Calculated properties

LDA gives a (100) slab of ScAsTe in P4/nmm (film thickness 3.9 Å) a CBM depth below vacuum of 5.12 eV.
r2SCAN+D3(BJ)-ATM predicts that a 2D sheet of SnSSe in C2/m (number of layers: 2) has a CBM depth below vacuum of 5.24 eV.
r2SCAN gives a (010) slab of ordered In₀.₄Ga₀.₆As₀.₄Sb₀.₆ in Imm2 (film thickness 8.6 Å) a CBM depth below vacuum of 4.08 eV.
HSE06@PBE predicts that a (001) slab of SnO₂ (tin dioxide) in Fd-3m (film thickness 4.5 Å) has a CBM depth below vacuum of 4.78 eV. As measured, SnO2 (P42/mnm) has an electron affinity of 4.9 eV.